Q: What does r2SCAN on HSE06 geometries give for a defect pair of boron at the aluminum position and calcium at the aluminum position in AlN (charge +1, spin 1, about C1 symmetry, nucleus: Al with 4 N at 1.87 to 1.90 Å, 4.31 Å from the atom with the most spin)?
A: The quadrupole coupling eQVzz/h of ²⁷Al is 5.96 MHz and the net spin on the atom (in its Voronoi cell) is -0.006 electrons.